Calculations on a Zn atom (neighbours O at 1.92, 1.92, 1.92 and 2.27 Å; nearest metal Ga at 3.09 Å; 2.8 Å from the defect) at interstitial H (charge +1; as a hydroxyl; nearest metals In at 2.6 Å, In at 2.6 Å, Zn at 2.8 Å, Ga at 3.0 Å and Ga at 3.0 Å) in low-density amorphous InGaZnO4 (5.53 g/cm³) with r²SCAN (remark: not checked against measurements; a learned potential made the glass; without the cell's charged background, about 0.2 eV higher per unit of positive charge; with the core hole its sign may differ) yield an initial-state Zn 1s binding energy relative to the average for zinc in the defect-free film of 0.31 eV and an initial-state contribution to the Zn 1s binding energy shift, referenced to the same atom with no defect present of 0.63 eV.